## reaction Co(iPr-amd)2* → Co(CH3CH(CH3)NC(CH3)NC(CH3)CH3)(iPr-amd)* + H* on Co/Si-terminated CoSi(100) precovered with 14.1 Si per nm², 1.56 nm² cell, iPr-amd: N,N'-diisopropylacetamidinate
rev-vdW-DF2 results
remark: this method missed its lab check on clean surfaces' barriers; the surface itself rearranges; DFT didn't follow the whole path
energy barrier for the surface reaction from the adsorbed initial state: 1.32 eV
ETS − E(gas-phase reactant): -0.94 eV

## In-Zn-O in the amorphous phase (In:Zn at. ratio 1:5), O vacancy holding one H (charge 0; as H on metal; the missing O was bonded to 1 In and 3 Zn; nearest metals Zn at 1.9 Å, Zn at 2.2 Å, Zn at 2.2 Å, In at 2.7 Å and Zn at 3.1 Å)
r²SCAN results
remark: not checked against measurements; a learned potential made the glass; it may ionize in a larger cell; this form is never the stable one in HSE06
square root of the second central moment of the full EPR spectrum due to In, Ga and H hyperfine interactions: 241.1 mT
rms width of the whole ESR spectrum from In, Ga and H hyperfine coupling with the dominant nucleus omitted: 15.2 mT
unpaired-spin participation ratio relative to the cell size (about 150 atoms): 0.073

## monoclinic ZrO2 [P21/c], C on O's site next to N on O's site, charge +1, at a 3-fold site of O, C1 symmetry, local vibrational mode: the only one, mainly a stretch of N-C
HSE06 at r²SCAN's lattice results
remark: its lab check passed, but had no case like this
harmonic wavenumber ν̃: 1550 cm^-1

## perovskite CaTiO3 with 2 Na for Ca and 1 O vacancy in 8 formula units, lowest arrangement found, stress-free, space group P1, pseudocubic axes a ≤ b ≤ c, single domain at 0 K and fixed strain
LDA results
remark: the same calculation in r2SCAN+rVV10 missed its lab check; the perovskite cell's tilts and polarity may come from its cation order; seems to include a switch that may be irreversible; the cell is polar, so this may be a frozen ferroelectric's response; r2SCAN+rVV10 overestimates undoped CaTiO3's permittivity
c-axis large-signal dielectric constant κ for a ±1 MV/cm field swing: 128
polarization change ΔP from 0 to 1 MV/cm along the stiffer of the ±c directions: 8.96 μC cm⁻²
stored energy density at 1 MV/cm along c (stiffer field polarity): 3.87 J/cm³
field-induced polarisation along c at 1 MV/cm, softer sense: 13.49 μC cm⁻²
ESD at 1 MV/cm (along c, softer polarity): 4.04 J/cm³

## the reaction AlClI2* → AlClI* + I* on Al-terminated Ni2Al3(10-11)
r²SCAN+rVV10//rev-vdW-DF2 results
remark: this method puts whole depositions too far uphill
energy change of the surface reaction, each species adsorbed on its own: -0.01 eV

## the transition state of the gas-phase oxidative addition Rh(acac)(cod) + CH4 → RhH(acac)(CH3)(cod), singlet path; acac: acetylacetonate, cod: 1,5-cyclooctadiene
ωB97X-D3(BJ) results
unsigned imaginary frequency νi: 940 cm^-1
Hirshfeld charge of the first reactant fragment: 0.09 e

## ZnSe (F-43m) with Cu on 6.25% of the Zn sites (1.4×10²¹ cm⁻³), periodic array of neutral dopants, at the undoped r2SCAN lattice, site symmetry -43m
r²SCAN results
remark: not checked against measurements
avg. NN bond length at the Cu atom: 2.408 Å
shift of Cu away from its nominal lattice site: 0.00 Å
average first-nearest-neighbor (1NN) distance at the host site prior to substitution: 2.454 Å

## LiF(100), ligand transfer F* + Si(CH3)3(OCH3) → OCH3* + SiF(CH3)3, which hands OCH3 to a top Li atom (originally bonded to 5 F), 1.18 nm² cell
rev-vdW-DF2//r²SCAN+rVV10 results
remark: r2SCAN+rVV10 missed its lab check on barriers; a lower path may exist; a surface atom is also pulled from its site; the product has a lower form
effective barrier including desorption, defined as the largest rise from any state to a later state: 2.85 eV

## Ga-Zn-O in the amorphous phase (Ga:Zn at. ratio 1:1), O atom (bonded to 1 Ga and 3 Zn at 1.85 to 2.07 Å), defect-free, melt-quenched sample 8
r²SCAN results
remark: such values missed their lab check; a learned potential made the glass
¹⁷O C_Q: 2.55 MHz
quadrupolar asymmetry parameter ηQ: 0.39

## gaseous ZrCl3(StBu), name: (tert-butanethiolato)trichlorozirconium
binary-encounter-Bethe (BEB) theory on G0W0 levels//ωB97X-D3(BJ) results
remark: not checked against measurements
peak value of the total electron ionisation cross-section Q_ion: 29.8 Å²
incident electron energy at maximum ionization cross section: 69 eV

## hydroxylated (-111) surface of monoclinic HfO2 (2.3 terminal OH/nm², 2.3 bridging OH/nm², 2.3 H2O/nm²), surface O atom (bonded to 2 H and Hf; donating an H bond to Cl; 0.2 Å above the adsorbate-free surface's top heavy atom) beside reacted HCl (split into Cl (on Hf) and H (on O)), adsorbed at an areal density of 0.76/nm²
r²SCAN ΔSCF on r²SCAN+rVV10 geometries results
remark: its lab check passed, but had no case like this; other products may be lower
binding energy Eb of the oxygen 1s level with respect to the vacuum level of the surface without adsorbates (calibrated to one measured line): 538.57 eV
binding energy offset of the oxygen 1s photoemission peak from the substrate's own peak: 3.83 eV
O 1s initial-state shift vs. the substrate line: 1.97 eV
core-hole screening contribution to the O 1s BE shift relative to the substrate signal: 1.86 eV

## TiC [Fm-3m], Cd impurity, chemical potentials bounded by the elemental phases or spontaneous vacancy formation, competing compounds not considered
optB86b-vdW on r²SCAN geometries results
remark: the same calculation in r2SCAN missed its lab check; this route is in doubt
activation energy for Ti-vacancy-mediated diffusion at equilibrium under Ti-rich conditions, referenced to the most stable site: 9.29 eV
equilibrium Ea for Ti-vacancy-assisted diffusion from the ground-state site, C-rich: 6.70 eV

## zinc blende AlN with Sr on 4.17% of the cation sites and Ge on 4.17% of the cation sites, stress-free, one quasi-random Al44Sr2Ge2N48 cell
HSE06 on r²SCAN+rVV10 geometries results
remark: this method missed its lab check
calculated band-gap energy (counting any defect levels): 3.02 eV

## amorphous oxide with a metal composition of In:Ga:Zn = 1:3:6, Zn atom (with a share of the trapped electrons; neighbours O at 1.93, 2.04 and 2.06 Å; nearest metal Ga at 2.53 Å; 1.64 Å from the defect) at an O vacancy (charge 0; the missing O was bonded to 1 Ga and 3 Zn; nearest metals Ga at 1.6 Å, Zn at 1.6 Å, Zn at 2.1 Å, Zn at 2.4 Å and Ga at 3.4 Å)
r²SCAN ΔSCF results
remark: not checked against measurements; a learned potential made the glass
Zn 2p core-level binding energy shift relative to the Zn average in the defect-free film: 0.04 eV

## silanol-terminated SiO2(101) in the α-cristobalite structure, αOH = 4.9 OH/nm² (single silanols only), reaction O-H* + V(NEtMe)4 → O-V(NEtMe)3* + HNEtMe (first ligand exchange), lateral cell area of 1.63 nm²
r²SCAN+rVV10 results
remark: this method missed its lab check on barriers; a barrierless path may exist; a higher saddle may lie on the way; other bonds change too; the saddle covers only a later part of the step
energetic span of the reaction path, desorption included (largest rise from any state to a later one): 0.65 eV

## La,Gd-codoped polar orthorhombic (Pca2_1) Hf0.5Zr0.5O2 with La on 6.25% and Gd on 6.25% of the cation sites and compensating vacancies on 3.12% of the O sites, fully relaxed, single Hf14Zr14La2Gd2O62 SQS
PBEsol results
remark: not checked against measurements
mean optical dielectric constant: 5.19